Within r2SCAN+rVV10, the (010) face of marcasite-type OsP<sub>2</sub> is found to have a surface energy γ of 2.31 J m-2.